Computed values

Task: estimate the LDA result for Ba2TaNO3 (Cmcm) (remark: doubtful: it includes the strain energy of another functional's geometry).
Answer: formation energy -2.88 eV per atom

Q: What does GGA-PBEsol give for fluorite-type NiSi2 (uniaxial strain ε = +1% along [110])?
A: The lowest optical phonon at the zone centre (negative if imaginary) is 304.1 cm⁻¹, the electron-phonon coupling constant λ is 0.271 and the electrons' mean free path at 300 K is 13.40 nm.

Task: estimate the r²SCAN result for CdAs2 (I4122) (-0.75% uniaxial strain along [110]) (remark: without LO-TO splitting).
Answer: highest zone-center phonon 256 cm⁻¹

Task: estimate the WC result for C11b PdTi2.
Answer: density of states within about 0.2 eV of the Fermi level 0.643 states/eV per atom and mean Fermi velocity 4.039 10⁵ m/s

Q: What does PET-MAD-S 1.6 (machine-learned potential) give for rhombohedral ordered Mg0.2Cd0.2Hg0.6S (R3m, No. 160) (-4.5% biaxial strain parallel to (10-10))?
A: The energy relative to the unstrained cell is 21.37 meV/atom and the mean in-plane stress, positive in tension is -3.116 GPa.

Q: What does PET-OMat-S (machine-learned potential) give for rhombohedral Al4As4MgSe (R3m, No. 160)?
A: The volume is 24.2 Å³ per atom.

Q: What does GGA-PBEsol give for Ga2Al5N7 (R3m)?
A: The elastic constant C13 is 84.04 GPa, the elastic constant C33 is 424.3 GPa, the elastic constant C44 is 98.74 GPa, the Poisson's ratio (Hill average) is 0.257, the Vickers hardness (empirical estimate) is 17.28 GPa and the longitudinal speed of sound in a polycrystal is 9.223 km/s.

Task: estimate the GGA-PBEsol result for tetragonal Au5PSi (P4/mmm, No. 123).
Answer: elastic constant C33 161.2 GPa, elastic constant C44 35.36 GPa, Poisson's ratio (Hill average) 0.423, longitudinal speed of sound in a polycrystal 3.427 km/s, transverse speed of sound in a polycrystal 1.254 km/s and elastic Debye temperature 164.0 K

Task: estimate the LDA result for orthorhombic CdCu2PbSe2Te2 (Fmm2, No. 42) (under 2 GPa pressure).
Answer: theoretical band gap 0.00 eV

Q: What does PET-OMat-S (machine-learned potential) give for cubic AsZr3 (Pm-3n, No. 223) (remark: without LO-TO splitting)?
A: The highest zone-center phonon is 225 cm⁻¹.

Q: What does MACE-MPA-0 (machine-learned potential) give for O3SiZn ilmenite?
A: The lowest optical phonon at the zone centre (negative if imaginary) is 127.7 cm⁻¹.

Task: estimate the r²SCAN result for orthorhombic AlFe (Imma, No. 74) (under 2 GPa pressure).
Answer: magnetic moment 1.08 μB per atom

Q: What does SCAN give for trigonal Hf2N (P-3m1, No. 164)?
A: The density of states within about 0.2 eV of the Fermi level is 0.706 states/eV per atom and the mean Fermi velocity is 3.363 10⁵ m/s.

Task: estimate the r²SCAN result for tetragonal Al2Co5In (I4/mmm, No. 139) (remark: doubtful: the cell and its end members may not have kept one structure).
Answer: energy of mixing from Co5Al3 and Co5In3 in the Im-3m structure 60.03 meV/atom

Task: estimate the GGA-PBEsol result for Sc2Ru3Pt (R-3m).
Answer: density of states within about 0.2 eV of the Fermi level 0.730 states/eV per atom, shear modulus (Hill average) 79.77 GPa, Young's modulus (Hill average) 212.1 GPa, elastic constant C11 320.6 GPa, elastic constant C12 191.7 GPa and elastic constant C13 124.9 GPa

Task: estimate the GGA-PBEsol result for monoclinic Al2S3SeZn (Cm, No. 8).
Answer: theoretical band gap 2.45 eV

Task: estimate the vdW-DF2 result for tetragonal AgAl2LiS4 (I-42m, No. 121).
Answer: elastic constant C44 24.41 GPa, Poisson's ratio (Hill average) 0.308, longitudinal speed of sound in a polycrystal 5.366 km/s, transverse speed of sound in a polycrystal 2.827 km/s and elastic Debye temperature 337.4 K

Task: estimate the GFN1-xTB (tight binding) result for orthorhombic Si5Sn (Imm2, No. 44).
Answer: shear modulus (Hill average) 39.89 GPa, Young's modulus (Hill average) 103.4 GPa, Poisson's ratio (Hill average) 0.296, Vickers hardness (empirical estimate) 6.023 GPa, longitudinal speed of sound in a polycrystal 6.679 km/s and transverse speed of sound in a polycrystal 3.597 km/s

Q: What does r²SCAN give for ZrNiCu (I4mm)?
A: The volume is 14.8 Å³ per atom.

Task: estimate the SG4 result for BaZnSi (P-6m2).
Answer: formation energy -0.39 eV per atom

Q: What does PBEsol+U give for MgZnS2 (P3m1) (+3% uniaxial strain along [1-100])?
A: The volume is 20.8 Å³ per atom.

Q: What does HSE give for hexagonal AuCd4Zr (P6/mmm, No. 191)?
A: The density of states within about 0.2 eV of the Fermi level is 0.436 states/eV per atom.

Q: What does PET-MAD-S 1.6 (machine-learned potential) give for orthorhombic Al2As3B3Sb2 (Imm2, No. 44) (under 16 GPa pressure) (remark: without LO-TO splitting)?
A: The highest zone-center phonon is 707 cm⁻¹.

Task: estimate the rVV10 result for triclinic HInSe (P-1, No. 2) (with the lattice vectors of AuSeH).
Answer: lowest optical phonon at the zone centre (negative if imaginary) -300.9 cm⁻¹

Q: What does r2SCAN+D3(BJ) give for orthorhombic MoN2Zr (Pmmn, No. 59) (with the lattice vectors of ZrTiN2)?
A: The theoretical band gap is 0.00 eV.

Task: estimate the GGA-PBEsol result for In3AlP4 (I-42m).
Answer: elastic Debye temperature 330.4 K

Task: estimate the AM05+U+SOC result for Gd3GaO6 (R3) (remark: doubtful).
Answer: hole mass (harmonic mean over directions) 2.185 m_e

Task: estimate the HSE result for cubic Cl6Cs2FeNa (sheared by +2.25% between the [001] and [110] axes).
Answer: lowest optical phonon at the zone centre (negative if imaginary) 44.30 cm⁻¹

Q: What does HSE give for tetragonal SrTe3 (P4/mbm, No. 127) (remark: doubtful: the cell's symmetry or starting geometry may have kept it from a lower structure)?
A: The theoretical band gap is 1.20 eV.

Q: What does GGA-PBEsol give for monoclinic Be3S2Se4Zn3 (Cm, No. 8)?
A: The volume is 18.5 Å³ per atom.

Q: What does PET-OMAD-S (machine-learned potential) give for orthorhombic Ge4PbSn (Imm2, No. 44) (sheared by +6.75% between the [010] and [100] axes) (remark: without LO-TO splitting)?
A: The highest zone-center phonon is 260 cm⁻¹.

Task: estimate the r²SCAN result for orthorhombic CuTa (Pmmn, No. 59).
Answer: formation energy 0.09 eV per atom